Q: What does transition-state theory on ωB97M-V//r²SCAN+rVV10 give for the reaction O-H* + MoO2Cl2 → O-MoO2Cl* + HCl at a full inhibitor layer of butyltrihydroxysilane (bound by Si(nBu)(OH)3 + H* → SiC4H11O2* + H2O; 2.8 per nm²), less one molecule per cell, on a-SiO2 (4.1 OH/nm²) (1.45 nm² cell, gas at 10 Pa) (remark: not checked against measurements; one patch of a glass that a learned potential made; the slab has a lower form; with estimated vibrations)?
A: The Arrhenius activation energy of the reaction from the adsorbed state (400 °C) is 0.59 eV, the log10 of the rate constant of the reaction from the adsorbed state in s⁻¹ (400 °C) is 8.8, the log10 of the reverse rate constant in s⁻¹ (400 °C) is 9.0, the Arrhenius activation energy of desorption of the gaseous product (400 °C) is 0.42 eV, the log10 of the rate constant of desorption of the gaseous product in s⁻¹ (400 °C) is 13.1 and the log10 of the reaction probability per collision (400 °C) is -1.7.